According to r2SCAN + spin-orbit coupling, Zr3Mn [Cmcm] has an orbital magnetic moment of manganese with spins along the a axis of -0.004 μB and a Mn orbital magnetic moment (spin quantization axis along b) of -0.003 μB. According to r2SCAN+rVV10, the 197Au Mössbauer spectrum of YAuTe2 [Cm] has an Au Mössbauer ΔEQ of 3.28 mm/s, a Vzz(Au) of 30.8 ×10²¹ V/m² and an electric field gradient asymmetry η at the gold nucleus of 0.15.